Simulation summary

We ran RPBE on r2SCAN+rVV10 geometries on a shorted capacitor of polar (Pca21) Hf0.5Zr0.5O2 (001) between W(110) electrodes (8 cation planes thick, ordered alloy, bcc W strained to fit the film, abrupt single-domain model, polarization counted from cubic fluorite, with 1/2 N added for each outermost cation at its top interface, polarized toward the top interface) (remark: not checked against measurements) and found that its out-of-plane E-field in the film (negative if depolarizing) is 2.2 MV/cm.